Simulation summary

Q: What does PBEsol give for Pb substituting for Cu at the Σ5 (310)[001] symmetric tilt grain boundary in fcc Cu (one Pb atom per 0.20 nm² of boundary, pulled along its normal at 0 K with the lateral lattice held, 40-site bicrystal 3.6 Å across at its narrowest with boundaries 12 Å apart, strain counted from the clean bicrystal's length, tension positive)?
A: The tensile stress at 18% strain is 12.9 GPa, the tensile stress at 18.75% strain is 11.5 GPa and the tensile stress at 19.5% strain is 11.5 GPa.

Task: estimate the PBEsol result for the interstitially O-doped Σ9 (114)[1-10] symmetric tilt GB of bcc Mo (1 O atom per 0.21 nm² of GB, loaded normal to the GB at 0 K, lateral dimensions fixed, 36-site bicrystal, minimum width 4.5 Å, GB spacing 14 Å, strain relative to the clean bicrystal length, tension positive) (remark: not fully relaxed).
Answer: tensile stress at 15% strain 14.6 GPa